Simulation summary

Sn₅Ge₄Si in R3m, #160 by PBEsol -> lowest optical phonon at the zone centre (negative if imaginary) 27.59 cm⁻¹
CdHgZnTe₃ in Pmm2, #25 by PBEsol -> elastic Debye temperature 167.6 K
TaMoAuPt in Pmmm, #47, on the lattice of TaMoRhPt by PBEsol -> density of states within about 0.2 eV of the Fermi level 0.973 states/eV per atom, mean Fermi velocity 3.452 10⁵ m/s
Sr₂AsCl in R3̄m, #166, +3% biaxial strain in the (0001) plane, other dimensions held by r2SCANh -> computed band gap 2.19 eV
AuIrS₂ in R3̄m, #166 by PET-OMAD-S+D3(BJ) (machine-learned potential) -> volume 18.2 Å³ per atom
SrGaAlTe2S2 in Pnc2 by optB88-vdW -> energy of formation -1.17 eV per atom
SrCaMg₃Ga in R3m, #160 by HSE06 -> volume 27.6 Å³ per atom
InGaBAlP4 in Pm, -3.6% uniaxial strain along [001], other dimensions held by TASK -> computed band gap 1.15 eV